Calculations on the recoil ejection of Ru from the surface of clean Ru(10-10) (11.24 eV recoil of the topmost Ru atom (8 Ru-Ru bonds to the surface) at 25° to the outward normal, random open azimuth, 0.92 nm² supercell, 0 K, one trajectory) with r2SCAN molecular dynamics yield a magnetic moment within the Ru's atomic spheres (at 12.9 fs) of 1.81 μB, a magnetic moment within the Ru's atomic spheres (at 25.44 fs) of 2.44 μB, a magnetic moment within the Ru's atomic spheres (at 41.23 fs) of 2.73 μB, a magnetic moment within the Ru's atomic spheres (at 56.03 fs) of 2.82 μB, a magnetic moment within the Ru's atomic spheres (at 75 fs) of 2.94 μB and a magnetic moment within the Ru's atomic spheres (at 98.89 fs) of 3.02 μB.